First-principles data

A-type La₂O₃, Al–N complex (Al_La–N_O), charge 0, spin 1/2, on the O site with 6 La at a mean 2.73 Å, about Cs symmetry, nucleus: La with 6 O at 2.39 to 2.74 Å and 1 N at 2.43 Å, 2.43 Å from the atom with the most spin
functional: HSE06
remark: this charge is never the stable one; the isotropic part lacks core polarization
¹³⁹La isotropic hyperfine coupling constant: 264 MHz
anisotropic ¹³⁹La hyperfine coupling constant b (A∥ = a + 2b): 61.4 MHz

α-Al₂O₃, Ge–La complex (Ge_Al–La_Al), charge +2, spin 1/2, about C1 symmetry, nucleus: La with 11 O at 2.13 to 3.04 Å, part of the defect, 4.13 Å from the atom with the most spin
functional: PBEsol on HSE06 geometries
remark: the isotropic part lacks core polarization
¹³⁹La isotropic hyperfine coupling constant: -13.5 MHz
anisotropic ¹³⁹La hyperfine coupling constant b (A∥ = a + 2b): 62.9 MHz